With GGA-PBEsol, we obtain for Sn replacing Ga (SnGa) (site 3 of 3) in Ga₃AlO₆ [Cm, No. 8] (1 in 9) a substitutional energy of 2.92 eV.
With SevenNet-0 (machine-learned potential), we obtain for S replacing N (SN) (site 2 of 6) in InAl₂N₃ [Cm, No. 8] (1 in 18) a substitutional energy of 1.66 eV.
Calculations on Ta substituting for Zr (site 1 of 2) in Zr2GeSiO8 [I-4] (1 in 4) with GGA-PBE (remark: doubtful: it includes the strain energy of another functional's geometry) yield a substitutional energy of 3.46 eV.
With GGA-PBE, we obtain for Pd substituting for Cu in theta-Al2Cu [I4/mcm] (1 in 8) (remark: doubtful: it includes the strain energy of another functional's geometry) a substitutional energy of -1.09 eV.
With GGA-PBE, we obtain for Te replacing Sb (TeSb) in Ga₂Al₂As₃Sb [Pmm2, No. 25] (1 in 4) (remark: doubtful: it includes the strain energy of another functional's geometry) a substitutional energy of 0.20 eV.
Calculations on Cd replacing Ga (CdGa) (site 2 of 3) in Ga₃Al₃N₅P [P3m1, No. 156] (1 in 9) with PET-OMat-S (machine-learned potential) yield a substitutional energy of 1.83 eV.
Calculations on Se replacing N (SeN) (site 7 of 8) in GeSi₅N₈ [Pm, No. 6] (1 in 16) with SevenNet-0 (machine-learned potential) yield a substitutional energy of 4.52 eV.
Calculations on B substituting for Si (next to 4 Si) in Si5C3 [P-43m] (1 in 20) with GGA-PBEsol (remark: doubtful) yield a substitutional energy of -1.69 eV.
With GGA-PBE, we obtain for Pb substituting for Y in YSc2N3 [Pmmm] (1 in 4) (remark: doubtful: it includes the strain energy of another functional's geometry) a substitutional energy of 6.53 eV.
Calculations on Sc replacing Ta (ScTa) in CaTaFe₄ [F4̄3m, No. 216] (1 in 4) with GGA-PBEsol yield a substitutional energy of -0.62 eV.
Calculations on a Pd substitutional (PdAg) in face-centered cubic Ag (1 in 27) with WC (remark: doubtful: it includes the strain energy of another functional's geometry) yield a substitutional energy of -0.11 eV.
Calculations on N replacing O (NO) (site 3 of 8) in SiO₂ [P1, No. 1] (1 in 16) with MACE-MPA-0 (machine-learned potential) yield a substitutional energy of 5.06 eV.
Calculations on Si substituting for Al in Ga2AlPAs2 [I-4m2] (1 in 5) with PBE+D3(BJ) (remark: doubtful: it includes the strain energy of another functional's geometry) yield a substitutional energy of 1.72 eV.
With r2SCAN+rVV10, we obtain for vanadium replacing Mo in TiMoAl₆ [C2/m, No. 12] (1 in 6) (remark: doubtful: it includes the strain energy of another functional's geometry) a substitutional energy of 0.11 eV.
Calculations on Ga replacing Al (GaAl) in Zr₁₀Al₃Sb₃ [P6̄2m, No. 189] (1 in 6) with GGA-PBE yield a substitutional energy of -0.35 eV.
With PET-OMat-S+D3(BJ) (machine-learned potential), we obtain for Ti substituting for Nb in KNaTaNbO6 [Pmmm] (1 in 4) a substitutional energy of 0.30 eV.
Calculations on Cl substituting for Se in Sn2S3Se [Imm2] (1 in 4) with TPSS (remark: doubtful: it includes the strain energy of another functional's geometry) yield a substitutional energy of -0.43 eV.
With GGA-PBE, we obtain for N substituting for S in La4Se3S [Pm-3m] (1 in 4) a substitutional energy of 2.50 eV.
With PET-OMat-S (machine-learned potential), we obtain for Cu replacing Mg (CuMg) (site 1 of 2) in MgZnO₂ [Pmmm, No. 47] (1 in 12) a substitutional energy of 4.81 eV.
Calculations on Zn replacing Au (ZnAu) in Na₃AuS₂ [R3̄c, No. 167] (1 in 4) with GGA-PBE (remark: doubtful: it includes the strain energy of another functional's geometry) yield a substitutional energy of 1.42 eV.
With GGA-PBE, we obtain for Pb substituting for Sn in Sr2HfSnO6 [I4/m] (1 in 4) (remark: doubtful: it includes the strain energy of another functional's geometry) a substitutional energy of 2.95 eV.
With GGA-PBEsol, we obtain for Zn replacing Tl (ZnTl) in LiCa₂Tl [Fm3̄m, No. 225] (1 in 8) a substitutional energy of 1.01 eV.
Calculations on Zn replacing Ga (ZnGa) in Zr₃Nb₂Ga₃ [P6₃/mcm, No. 193] (1 in 12) with GGA-PBEsol yield a substitutional energy of 1.12 eV.
Calculations on Cl replacing Se (ClSe) in HfTeSe [P3m1, No. 156] (1 in 9) with PBE+D3(BJ) yield a substitutional energy of -0.30 eV.